The reaction B-N + HBr → B-Br + H-N of one molecule with one B-N bond in a-SiBCN containing 8 at.% H (Si28B24N54C8H10 cell) (at one 1.43 Å bond picked as typical, with the attacked B bonded to 2 N and 1 C, and the leaving N to 2 B and 1 Si at angles of 107° and 120° to the bond) was studied in PBE0-D3(BJ) on r²SCAN+rVV10 geometries (remark: not checked against measurements; the glass is a bond-switching model; this glass's gap and easiest reactions may be those of defects), where its energy of the unreacted molecule adjacent to the bond vs. the isolated molecule and guest-free glass equals -0.78 eV.

Within r²SCAN+rVV10, the reaction Si-CH3 + H2S → Si-SH + CH4 of one molecule with one Si-CH3 bond in amorphous Si40C44H60 (SiC:H, [H] = 42 at.%) (at one 1.89 Å bond picked for a low product, with the attacked Si bonded to 4 C, and the leaving C to 3 H and 1 Si at angles of 104°, 109° and 122° to the bond) (remark: not checked against measurements; the glass is a bond-switching model) is found to have an energy of the unreacted molecule adjacent to the bond vs. the isolated molecule and guest-free glass of -0.05 eV.